DFT results

[MACE-MPA-0 (machine-learned potential)] tetragonal Co₂ZrSr (P4/mmm): shear modulus (Hill average) = 30.72 GPa, Young's modulus (Hill average) = 78.49 GPa, elastic constant C11 = 124.8 GPa, elastic constant C12 = 18.03 GPa, elastic constant C13 = 32.44 GPa, elastic constant C33 = 113.6 GPa
[PET-MAD-S 1.6 (machine-learned potential)] orthorhombic Zr₃Ge₃Ta₂C₂ (Fmmm): shear modulus (Hill average) = 55.71 GPa, Young's modulus (Hill average) = 146.6 GPa, highest zone-centre vibration of the computed cell = 785.4 cm⁻¹, Poisson's ratio (Hill average) = 0.316, longitudinal speed of sound in a polycrystal = 4.856 km/s, transverse speed of sound in a polycrystal = 2.519 km/s
[PET-OMat-S (machine-learned potential)] tetragonal Ga₂Pd₃ (I4/mmm): shear modulus (Hill average) = 21.71 GPa, Young's modulus (Hill average) = 61.83 GPa, elastic constant C11 = 142.6 GPa, elastic constant C12 = 140.0 GPa, elastic constant C13 = 116.2 GPa, elastic constant C33 = 189.2 GPa
[DFT-PBEsol] KBa2AsO5 (Immm): shear modulus (Hill average) = 29.38 GPa, Young's modulus (Hill average) = 78.32 GPa, Poisson's ratio (Hill average) = 0.333, longitudinal speed of sound in a polycrystal = 4.644 km/s, transverse speed of sound in a polycrystal = 2.324 km/s
[PET-OMat-S (machine-learned potential)] AgCd2GaSe4 (I-4): shear modulus (Hill average) = 16.54 GPa, Young's modulus (Hill average) = 44.40 GPa, elastic constant C11 = 59.86 GPa, elastic constant C12 = 40.21 GPa, elastic constant C13 = 40.07 GPa, elastic constant C33 = 61.15 GPa
[PET-OMAD-S (machine-learned potential)] stannite copper cadmium tin sulfide (I4̄2m): shear modulus (Hill average) = 23.00 GPa, Young's modulus (Hill average) = 62.33 GPa, elastic constant C11 = 89.95 GPa, elastic constant C12 = 65.10 GPa, elastic constant C13 = 61.64 GPa, elastic constant C33 = 87.99 GPa
[PET-MAD-S 1.6 (machine-learned potential)] tetragonal CsIF (I4/mmm): shear modulus (Hill average) = 6.65 GPa, Young's modulus (Hill average) = 17.79 GPa, elastic constant C11 = 23.14 GPa, elastic constant C12 = 9.72 GPa, elastic constant C13 = 13.77 GPa, elastic constant C33 = 60.60 GPa
[PET-OMAD-S (machine-learned potential)] NaMg2InSe4 (I-42m): shear modulus (Hill average) = 9.94 GPa, Young's modulus (Hill average) = 27.44 GPa, elastic constant C11 = 49.75 GPa, elastic constant C12 = 32.55 GPa, elastic constant C13 = 34.72 GPa, elastic constant C33 = 41.80 GPa
[PET-OMAD-S (machine-learned potential)] rhombohedral IrKS₂ (R3m): shear modulus (Hill average) = 38.58 GPa, Young's modulus (Hill average) = 98.67 GPa, elastic constant C11 = 159.6 GPa, elastic constant C12 = 60.65 GPa, elastic constant C13 = 39.86 GPa, elastic constant C33 = 96.72 GPa
[BEEF-vdW] MgAs2P2 (P21/c): shear modulus (Hill average) = 30.97 GPa, Young's modulus (Hill average) = 76.75 GPa, highest zone-centre vibration of the computed cell = 408.4 cm⁻¹, energy of mixing from MgP4 and MgAs4 in the P21/c structure = 46.02 meV/atom, Poisson's ratio (Hill average) = 0.239, longitudinal speed of sound in a polycrystal = 5.066 km/s
[SevenNet-l3i5 (machine-learned potential)] ScTaB4 (Immm): shear modulus (Hill average) = 156.5 GPa, Young's modulus (Hill average) = 384.9 GPa, Poisson's ratio (Hill average) = 0.230, longitudinal speed of sound in a polycrystal = 7.517 km/s, transverse speed of sound in a polycrystal = 4.452 km/s, elastic Debye temperature = 694.8 K
[PET-OMat-S (machine-learned potential)] tetragonal HgMgGe₂As₄ (I4̄): shear modulus (Hill average) = 24.93 GPa, Young's modulus (Hill average) = 64.19 GPa, elastic constant C11 = 75.14 GPa, elastic constant C12 = 39.72 GPa, elastic constant C13 = 39.05 GPa, elastic constant C33 = 67.65 GPa